Calculated properties

When Pd2O3 (C2/m) is calculated with r²SCAN, the maximum spin moment within an atomic sphere is 0.38 μ_B.
When Gd2Tl (P63/mmc) is calculated with r²SCAN, the maximum spin moment within an atomic sphere is 7.66 μ_B and the stabilization energy of the best altermagnetic state over the best competing magnetic state is -95 meV per magnetic atom.
When Sr2YFe2AlO7 (Ima2) is calculated with r2SCAN+U, the maximum spin moment within an atomic sphere is 3.28 μ_B, the average spin splitting in the highest 1 eV of occupied states is 0.009 eV and the mean spin splitting ⟨ΔEs⟩ of the empty bands (lowest 1 eV) is 0.004 eV.
We ran r2SCAN+rVV10 on Ba4US6 (R-3c) and found that its maximum spin moment within an atomic sphere is 1.90 μ_B, its average spin splitting in the highest 1 eV of occupied states is 0.000 eV, its mean spin splitting ⟨ΔEs⟩ of the empty bands (lowest 1 eV) is 0.008 eV and its stabilization energy of the best altermagnetic state over the best competing magnetic state is 0.1 meV per magnetic atom.
We ran r2SCAN+rVV10 on VTeSe (C2/m) and found that its maximum spin moment within an atomic sphere is 1.42 μ_B.
We ran r2SCAN+U on RbSr2CoO4 (Cmcm) and found that its maximum spin moment within an atomic sphere is 2.72 μ_B.
When CsFe2Cl8 (C2/m) is calculated with r2SCAN+U+rVV10, the maximum spin moment within an atomic sphere is 3.81 μ_B.
When NiCrTe2 (P21/c) is calculated with r2SCAN+rVV10, the maximum spin moment within an atomic sphere is 3.10 μ_B and the stabilization energy of the best altermagnetic state over the best competing magnetic state is -89 meV per magnetic atom.
We ran r2SCAN+U on CoP4O12 (P21) and found that its maximum spin moment within an atomic sphere is 3.09 μ_B and its stabilization energy of the best altermagnetic state over the best competing magnetic state is -14 meV per magnetic atom.
We ran r²SCAN on Sr2CoCuP2 (P-6m2) and found that its maximum spin moment within an atomic sphere is 1.65 μ_B.
We ran r²SCAN on TaCrAlC (P63mc) and found that its maximum spin moment within an atomic sphere is 1.80 μ_B and its stabilization energy of the best altermagnetic state over the best competing magnetic state is -14 meV per magnetic atom.
We ran r2SCAN+rVV10 on AuPuBr6 (C2/m) and found that its maximum spin moment within an atomic sphere is 4.05 μ_B.
We ran r²SCAN on Ce2Ni3Si5 (Ibam) and found that its maximum spin moment within an atomic sphere is 0.73 μ_B and its stabilization energy of the best altermagnetic state over the best competing magnetic state is -4.8 meV per magnetic atom.
When CuCrZrS4 (P2/m) is calculated with r²SCAN, the maximum spin moment within an atomic sphere is 2.74 μ_B.
When NiPSe3 (C2/m) is calculated with r2SCAN+rVV10, the maximum spin moment within an atomic sphere is 1.32 μ_B.
When ZnNiPuO6 (C2/c) is calculated with r2SCAN+U, the maximum spin moment within an atomic sphere is 1.20 μ_B.
We ran r²SCAN on Zr4CoNiAs2 (Pm) and found that its maximum spin moment within an atomic sphere is 1.11 μ_B.
When GdAl (Cmcm) is calculated with r²SCAN, the maximum spin moment within an atomic sphere is 7.31 μ_B and the stabilization energy of the best altermagnetic state over the best competing magnetic state is -43 meV per magnetic atom.
We ran r2SCAN+rVV10 on HgPu2Br6 (C2/m) and found that its maximum spin moment within an atomic sphere is 4.81 μ_B.
When VRhPdAu (P4mm) is calculated with r²SCAN, the maximum spin moment within an atomic sphere is 1.07 μ_B.
When Mg6CoO8 (Fm-3m) is calculated with r2SCAN+U, the maximum spin moment within an atomic sphere is 1.05 μ_B.
When Ba3Pu2O7 (C2/m) is calculated with r2SCAN+U, the maximum spin moment within an atomic sphere is 3.55 μ_B.
We ran r²SCAN on V2NiIr9 (P4/mmm) and found that its maximum spin moment within an atomic sphere is 0.51 μ_B.
When Sc2CoAu (P4/mmm) is calculated with r²SCAN, the maximum spin moment within an atomic sphere is 1.47 μ_B.